{"compound": "bare Si(100) in the p(2×2) buckled-dimer reconstruction", "system": "C atom (bonded to 3 H and C) of intact adsorbed EtOH, coverage 0.85 per nm²", "method": "PBEsol ΔSCF on r2SCAN+rVV10 geometries", "C 1s core-level binding energy (CLBE, from the surface's pre-adsorption vacuum level, aligned to one measured peak) [eV]": 290.96}
{"compound": "CH₃CH₂C(O)CHCHCHCHCH* → CH₃CH₂C(O)CHCHCCHCH* + H* on Mo(110)", "method": "rev-vdW-DF2", "dTS(C-H), breaking bond [Å]": 1.62, "imaginary frequency of the transition state (magnitude, rigid slab) [cm-1]": 957, "Bader charge on the adsorbate in the transition state (net) [e]": -2.32, "ZPE correction to the forward barrier [eV]": -0.14}
{"compound": "P21/c monoclinic phase of HfO₂ with Ba dopants at 3.12% of cation sites and charge-neutralizing O vacancies at 1.56% of sites", "system": "clamped to the polar phase's (001) plane at +1% biaxial strain, in its own lowest orientation, one quasi-random Hf31BaO63 cell", "method": "r2SCAN+rVV10", "average Born effective charge of Ba [e]": 2.88, "average Born effective charge of Hf [e]": 5.11, "average Born effective charge of O [e]": -2.56}
{"compound": "the reaction MoCl* → Mo* + Cl* on Si-terminated Mo3Si(110)", "method": "RPBE//rev-vdW-DF2", "remark": "this method puts whole depositions too far uphill", "ΔrE for separately adsorbed species [eV]": 1.07}
{"compound": "amorphous InGaZnO₄ with a low mass density of 5.53 g cm⁻³", "system": "O atom (neighbours Ga at 1.86 Å (which has 4 O), Zn at 1.94 Å (4 O), Zn at 2.06 Å (4 O), Zn at 2.09 Å (5 O); 2.32 Å from the defect) at an O vacancy (charge +2; the missing O was bonded to 1 In and 3 Zn; nearest metals Zn at 2.1 Å, In at 2.2 Å, Zn at 2.7 Å, Zn at 2.8 Å and Ga at 3.3 Å), 1 eV broadening, energy scale calibrated to ZnO's measured peak", "method": "r2SCAN with a full core hole", "remark": "not checked against measurements; a learned potential made the glass", "cross section at the 1st of 2 maxima in the O K-edge NEXAFS spectrum [Mb]": 1.25, "X-ray absorption cross-section σ at the 2nd of 2 O K-edge peaks [Mb]": 0.51}
{"compound": "Si–O bond cleavage by H₃PO₄ in the low-k organosilicate cluster model Si(OSiH₃)₂(CH₃)-OSiH₃ in aqueous solution", "system": "3 further explicit waters, etchant at 1 mol/L, associative path", "method": "ωB97M-V/SMD//B3LYP-D4", "remark": "this method missed its lab check", "electronic energy of the entrance-channel complex relative to the separated-reactant asymptote [kJ/mol]": -38.9, "relative electronic energy of TS1 (Si–O bond forming, separated reactants = 0) [kJ/mol]": 1.9, "electronic energy of the adduct intermediate relative to the separated reactants [kJ/mol]": 2.6, "electronic energy of the second transition state (Si–O bond breaking with hydrogen transfer) with respect to the isolated reactants [kJ/mol]": 18.1, "relative electronic energy of the product complex (separated reactants set to zero) [kJ/mol]": -46.4}
{"compound": "free pair of neutral nitrogen and gold atoms", "system": "lowest electronic state found, relative to the separate atoms", "method": "scalar-relativistic r2SCAN", "remark": "not checked against measurements", "interaction energy at a separation of 0.5 Å [eV]": 856.9, "interaction energy at a separation of 0.6 Å [eV]": 471.6, "interaction energy at a separation of 0.7 Å [eV]": 264.4, "interaction energy at a separation of 0.8 Å [eV]": 151.9, "interaction energy at a separation of 0.9 Å [eV]": 89.06, "interaction energy at a separation of 1 Å [eV]": 52.44}
{"compound": "the gas-phase dissociative ionization e⁻ + Sr(C5Me5) → Sr + C5Me5⁺ + 2 e⁻", "method": "ωB97M-V//ωB97X-D3(BJ)", "remark": "not checked against measurements", "reaction threshold energy from thermochemistry at 0 K [eV]": 9.29}
{"compound": "Si₂₇C₁₈O₄₅H₅₄ model of organosilicate glass (SiCOH) with a methyl-to-silicon ratio of 2:3", "system": "one Ne atom, at one cell's lowest site, centred 2.35 Å from the nearest atom of the undisturbed glass, closest contact Ne to H 2.49 Å, at rest", "method": "r2SCAN+rVV10", "remark": "the glass is a bond-switching model", "net charge on the Ne atom by Bader partitioning [e]": -0.02, "Δr_max of the host atoms [Å]": 0.15, "deformation energy of the glass [eV]": 0.01}
{"compound": "pyrrole adsorbed on α-cristobalite SiO2(101) with 4.9 single silanols per nm²", "system": "coverage 0.61 per nm², intact", "method": "r2SCAN+rVV10", "minimum H-bond length, adsorbate N-H···O (H···acceptor distance) [Å]": 1.96, "largest N-H bond length change, adsorbed minus free molecule [Å]": 0.012}
{"compound": "zinc-blende GeSi", "space_group": "F4̄3m, no. 216", "system": "complex formed by F at an interstitial site and a Ge monovacancy, an ordered alloy, net spin 0 μB at charge +1 and 1 μB at charge 0", "method": "DFT (r2SCAN)", "remark": "the same atoms are lower as another defect; one charge is never the lowest (negative U); one charge would lose its carrier to a band", "configuration-coordinate difference ΔQ between the q = +1 and q = 0 equilibrium geometries [amu^½ Å]": 2.66, "largest atomic displacement between the +1 and 0 charge states [Å]": 0.19}
{"compound": "SiBr₃I adsorbate on (021)-oriented C49 TiSi₂ terminated by its Si plane (lattice constants a < c < b)", "method": "detailed balance with unit sticking on r2SCAN+rVV10//rev-vdW-DF2", "remark": "the same calculation in rev-vdW-DF2 missed its lab check on binding energies", "desorption rate constant at 200 °C, log10(k/s⁻¹)": 12.3, "desorption rate constant at 300 °C, log10(k/s⁻¹)": 13.0, "desorption rate constant at 400 °C, log10(k/s⁻¹)": 13.5}